Calculated properties

Calculations on a nickel atom occupying a gallium lattice site in corundum-type gallium oxide (charge -1, 2 unpaired electrons) with r2SCAN meta-GGA yield a Ni self-force constant along the softest principal axis of 12.8 eV/Å², an on-site IFC of Ni (intermediate axis) of 15.4 eV/Å² and an on-site IFC of Ni (stiffest axis) of 15.4 eV/Å².